r²SCAN predicts that Mo3Pb (Pm-3n, #223) has a lowest q = 0 optical phonon frequency ν_opt (minus sign if imaginary) of 71.37 cm-1.

N12 predicts that AgAu (Pmma, #51) (in the PdAu lattice) has a lowest q = 0 optical phonon frequency ν_opt (minus sign if imaginary) of 63.62 cm-1.